First-principles data

[r²SCAN] Ba₂PdGa₇ intermetallic in P-4m2, no. 115: ⟨q_Bader⟩(Ba) = 1.22 e, ⟨q_Bader⟩(Pd) = -0.74 e, ⟨q_Bader⟩(Ga) = -0.24 e
[r²SCAN] AgCu₂TeSe in P2₁/m, no. 11: ⟨q_Bader⟩(Ag) = 0.23 e, ⟨q_Bader⟩(Cu) = 0.33 e, ⟨q_Bader⟩(Te) = -0.29 e, ⟨q_Bader⟩(Se) = -0.59 e
[r²SCAN] La3PtAg2 in Cmmm: ⟨q_Bader⟩(La) = 1.37 e, ⟨q_Bader⟩(Pt) = -1.86 e, ⟨q_Bader⟩(Ag) = -1.12 e
[r²SCAN] MgIrGa₃ intermetallic in P2₁/m, no. 11: ⟨q_Bader⟩(Mg) = 1.53 e, ⟨q_Bader⟩(Ir) = -1.65 e, ⟨q_Bader⟩(Ga) = 0.04 e
[r²SCAN] Sr₂CrO₅ (strontium chromium oxide) in C2/m, no. 12: ⟨q_Bader⟩(Sr) = 1.61 e, ⟨q_Bader⟩(Cr) = 2.18 e, ⟨q_Bader⟩(O) = -1.08 e
[r2SCAN+rVV10] Sr₃SnN (strontium tin nitride) in C2/m, no. 12: ⟨q_Bader⟩(Sr) = 1.31 e, ⟨q_Bader⟩(Sn) = -1.98 e, ⟨q_Bader⟩(N) = -1.95 e
[r²SCAN] Y2VNi9 in P4/mmm: ⟨q_Bader⟩(Y) = 1.49 e, ⟨q_Bader⟩(V) = 1.13 e, ⟨q_Bader⟩(Ni) = -0.46 e
[r²SCAN] Fe₅Rh₆Zn intermetallic in Immm, no. 71: ⟨q_Bader⟩(Fe) = 0.70 e, ⟨q_Bader⟩(Rh) = -0.65 e, ⟨q_Bader⟩(Zn) = 0.40 e
[r2SCAN+U] U₃O₆S₂ in Amm2, no. 38: ⟨q_Bader⟩(U) = 2.80 e, ⟨q_Bader⟩(O) = -1.11 e, ⟨q_Bader⟩(S) = -0.87 e
[r²SCAN] YMgAl₃ intermetallic in Cmcm, no. 63: ⟨q_Bader⟩(Y) = 1.41 e, ⟨q_Bader⟩(Mg) = 1.49 e, ⟨q_Bader⟩(Al) = -0.96 e
[r²SCAN] LaMg2Pt in Cmcm: ⟨q_Bader⟩(La) = 1.23 e, ⟨q_Bader⟩(Mg) = 1.03 e, ⟨q_Bader⟩(Pt) = -3.28 e
[r²SCAN] Fe6Ge2P in P-62m: ⟨q_Bader⟩(Fe) = 0.30 e, ⟨q_Bader⟩(Ge) = -0.46 e, ⟨q_Bader⟩(P) = -0.87 e